DFT results

NaSr5Ca2MnMo7O32 (space group P-4)
functional: HSE06
calculated band gap: 2.4 eV

Cu3Au-type TiPt₃, neutral platinum vacancy defect (Vac_Pt)
functional: r²SCAN with the RPA's correction
energy of a vacancy of Pt with the RPA's correction: 2.22 eV

(101̄0) hexagonal Pt₃Sn surface (space group P6̄m2)
functional: r2SCAN
surface energy: 1.3 J/m2

trigonal IrO₂ (space group P3̄m1)
functional: r2SCAN
shear modulus: 42 GPa
Young's modulus: 105 GPa